DFT results

When rocksalt SnSe (Fm-3m) is calculated with DFT-HSE06, the net magnetization is 0.00 μB/atom.
When Ti4NbC3N2 (R-3m) is calculated with DFT-r2SCAN, the net magnetization is 0.00 μB/atom.
When Hf4SiB7 (P-6m2) is calculated with DFT-r2SCAN, the net magnetization is 0.00 μB/atom.
We ran DFT-r2SCAN on the Ru-Ga-Al compound RuGaAl (Fdd2) and found that its net magnetization is 0.00 μB/atom.
We ran rev-vdW-DF2 on SnGeSe2 (Pmn21) and found that its net magnetization is 0.00 μB/atom.
When the ruthenium osmium beryllium germanide RuOsBe2Ge2 (P4mm) is calculated with DFT-r2SCAN, the net magnetization is 0.00 μB/atom.
When HgB4N4 (P-6m2) is calculated with DFT-r2SCAN, the net magnetization is 0.00 μB/atom.
We ran DFT-r2SCAN on the beryllium sulfide BeS (Imm2) and found that its net magnetization is 0.00 μB/atom.
When DyCu2Al2 (I4/mmm) is calculated with DFT-PBEsol (remark: 4f moments left out), the net magnetization is 0.00 μB/atom.
When Sc2GeSe4 (R-3m) is calculated with r2SCAN+rVV10, the net magnetization is 0.00 μB/atom.
When CdZn2O3 (Imm2) is calculated with DFT-r2SCAN, the net magnetization is 0.00 μB/atom.
We ran r2SCAN+rVV10 on the Ca-Mg-Bi compound Ca2MgBi2 (Pm) and found that its net magnetization is 0.00 μB/atom.
We ran r2SCANh on the indium gallium nitride InGa7N8 (Cm) and found that its net magnetization is 0.00 μB/atom.
We ran HSE06+D3 on SiBS3 (Cmc21) and found that its net magnetization is 0.00 μB/atom.
When BiGeTe4 (P-3m1) is calculated with DFT-r2SCAN, the net magnetization is 0.00 μB/atom.
We ran DFT-r2SCAN on stannite-type HgCu2GeS4 and found that its net magnetization is 0.00 μB/atom.